| Compound | Space group | Theory | Result |
|---|---|---|---|
| tetragonal Cd<sub>4</sub>STe<sub>3</sub> | I-42m | r2SCAN | orientationally averaged effective hole mass (harmonic average) 0.301 m_0; max. Γ phonon freq. (computed cell) 250.2 cm-1 |
| LiHfNO | P-6m2 | LDA | orientationally averaged effective hole mass (harmonic average) 1.184 m_0; Hill-averaged shear modulus G<sub>H</sub> 71.24 GPa; modulus of elasticity (Hill average) 189.9 GPa; second-order elastic constant C<sub>11</sub> 252.3 GPa; second-order elastic constant C<sub>12</sub> 202.1 GPa |
| rhombohedral Pb<sub>4</sub>ZnS<sub>3</sub>Se<sub>2</sub> | R3m | r2SCAN | orientationally averaged effective hole mass (harmonic average) 0.531 m_0 |
| tetragonal Li<sub>2</sub>TlGaTe<sub>4</sub> | I-4 | r2SCAN | orientationally averaged effective hole mass (harmonic average) 0.409 m_0 |